Computed values

a-InGaZnO4, O atom (bonded to 2 In and 1 Ga; 2.60 Å from the defect) at an O vacancy (charge 0; the missing O was bonded to 3 In and 1 Zn; nearest metals In at 1.7 Å, Zn at 1.7 Å, In at 2.3 Å, In at 2.6 Å and Ga at 3.6 Å) / LAK on r2SCAN geometries (remark: such values missed their lab check; a learned potential made the glass) / C_Q(¹⁷O): 5.73 MHz